Computed values

r²SCAN gives ordered Sn0.5Ge0.5As (space group Ima2, No. 46) a C44 of 15.7 GPa, a C55 of 11.7 GPa and a C66 of 58.2 GPa.
r²SCAN+rVV10 predicts that NaTaCl6 (space group P21/c) has a C46 of 0.4 GPa.
r²SCAN predicts that PdNi3Ti8 (space group P4/mmm, No. 123) has a C11 of 247 GPa, a C12 of 89.8 GPa, a C13 of 129 GPa, a C33 of 178 GPa, a C44 of 80.0 GPa and a C66 of 59.9 GPa.
r²SCAN predicts that ordered Mg0.75Hg0.25O (space group Cmmm, No. 65) has a C44 of 79.0 GPa, a C55 of 34.8 GPa and a C66 of 82.6 GPa.
r²SCAN gives VNaTeO5 (space group P2_1/c, No. 14) a C46 of 4.3 GPa.
r²SCAN predicts that BiPd8P2 (space group C2/m, No. 12) has a C11 of 228 GPa, a C12 of 109 GPa, a C13 of 130 GPa, a C22 of 234 GPa, a C23 of 125 GPa and a C33 of 184 GPa.
r²SCAN predicts that RhCoAs (space group Pnma, No. 62) has a C11 of 237 GPa, a C12 of 171 GPa, a C13 of 160 GPa, a C22 of 291 GPa, a C23 of 160 GPa and a C33 of 339 GPa.
r²SCAN predicts that LaLiP4O12 (space group C2/c, No. 15) has a C11 of 114 GPa, a C12 of 15.2 GPa, a C13 of 38.7 GPa, a C22 of 117 GPa, a C23 of 34.1 GPa and a C33 of 108 GPa.